Task: estimate the HSE06 ΔSCF on r2SCAN+rVV10 geometries result for a surface O atom (bonded to Si, and to Si of the adsorbate; 0.3 Å below the adsorbate-free surface's top heavy atom; one of 2 alike) beside the adsorbed product of the step O-H* + O-Si(OEt)3* → (O)2Si(OEt)2* + EtOH (earlier: Si(OEt)4 binds at O-H and loses OEt as EtOH) on SiO$_2$ (amorphous, 4.1 surface OH per nm²) (coverage 0.69 per nm²) (remark: its lab check passed, but had no case like this; one small patch, and a learned potential made the glass; the surface is metastable, as it has a lower form; the product may have lower forms).
Answer: E$_B$(O 1s) (adsorbate-free surface E$_{vac}$ = 0, calibrated to one experimental line) 538.26 eV and O 1s relative binding energy (substrate line set to zero) 0.09 eV

Q: What does HSE06 give for L21 Pd$_2$ZrAl (remark: not checked against measurements; the lattice has imaginary phonons at 295 K in one or more functionals)?
A: The spin-summed Fermi surface area is 26.7 Å⁻², the average Fermi velocity is 5.63 ×10⁵ m/s and the DOS at E$_F$ is 0.534 states/(eV atom).

Q: What does r2SCAN+rVV10 give for tricarbonyl(trimethylenemethane)ruthenium adsorbed on a full inhibitor layer of (dimethylamino)trimethylsilane (bound by SiMe3(NMe2) + H* → SiC3H9* + C2H7N; 2.8 per nm²) on Cu$_2$O(100) with 5.6 bridging OH/nm² (model of native copper oxide) (1.43 nm² cell) (remark: not checked against measurements)?
A: The molecular adsorption energy (negative if bound) is -0.33 eV.

Q: What does r2SCAN-D4//ωB97X-D3(BJ) give for the gas-phase dissociative electron attachment e⁻ + ZrCl2(OiPr) → ZrCl(OiPr)⁻ + Cl (remark: not checked against measurements)?
A: The thermodynamic threshold (T = 0 K) is 4.52 eV.

Task: estimate the transition-state theory with Eckart tunneling on ωB97M-V//ωB97X-D3(BJ) result for the gas-phase ligand-exchange reaction Al(CH$_3$)$_2$Cl + Si$_2$H$_6$ → AlH(CH$_3$)Cl + CH$_3$SiH$_2$SiH$_3$ (remark: not checked against measurements).
Answer: log₁₀ of the second-order rate constant (cm³ molecule⁻¹ s⁻¹) in the infinite-pressure limit at 100 °C -29.3, log₁₀ of the second-order rate constant (cm³ molecule⁻¹ s⁻¹) in the infinite-pressure limit at 200 °C -26.3, log₁₀ of the second-order rate constant (cm³ molecule⁻¹ s⁻¹) in the infinite-pressure limit at 300 °C -24.3 and log₁₀ of the second-order rate constant (cm³ molecule⁻¹ s⁻¹) in the infinite-pressure limit at 400 °C -22.9

Q: What does r2SCAN+rVV10 give for the reaction RuO4 → RuO3* + O* at a full inhibitor layer of butylphosphonic acid (bound by BuPO3H2 → PC4H10O3* + ½ H2; 5.4 per nm²) on bare Cu(111) (1.48 nm² cell) (remark: not checked against measurements; a higher saddle may lie on the way; from a constrained structure, not a true saddle; the adsorbed precursor is ionized, so this holds only at about one per cell; the inhibitors move aside, over an unknown barrier)?
A: The transition-state energy relative to the adsorbed state is 1.53 eV.

Task: estimate the HSE06 result for V_O defect in the interface region of a-Al$_2$O$_3$ on a-InGaZn$_4$O$_7$ (0.2 Å into the amorphous InGaZn4O7 from interface 2, at a site bonded to 1 Al + 1 In + 1 Zn) (remark: one site in one model; the glass itself may hold the carrier; a lower structure may be missing; this method missed its lab check; includes rebonding).
Answer: mass-weighted displacement ΔQ between charge states +2 and 0 17.6 amu^½ Å

Task: estimate the rev-vdW-DF2 result for the reaction H2* + O* → OH* + H* on Mo/N-terminated β-Mo2N(001) (remark: not checked against measurements).
Answer: energy change of the surface reaction, each species adsorbed on its own -0.01 eV